neutral complex [Zn(H₂P₂O₇)(H₂O)₄] in water, octahedral, singlet, ligand bound by 2 phosphoryl O, protonated at phosphoryl O ×2; ligand, in any protonation state: pyrophosphate; ωB97M-V/SMD//B3LYP-D4 with no outer waters; lowest Wiberg bond order from Zn to the ligand's phosphoryl O 0.12; highest Wiberg bond order from Zn to the ligand's phosphoryl O 0.13; smallest WBI between Zn and a coordinated water molecule 0.10; maximum zinc–water bond order (Wiberg) 0.11